Compound & Case & Method & Remark & Formation energy (gas-phase reference states: H$_2$O, CH$_4$, HF, H$_2$) [eV] & Weakening of adsorption relative to the clean surface (positive if weaker) [eV] \\
\hline
CF$_3$CO(ads) on N-precovered Rh(111) with an N areal density of 4.0 × 10^14 cm⁻² & periodic surface cell of 1.01 square nanometres & optB88-vdW//rev-vdW-DF2 & the same calculation in rev-vdW-DF2 missed its lab check on clean surfaces & 3.71 & 0.22 \\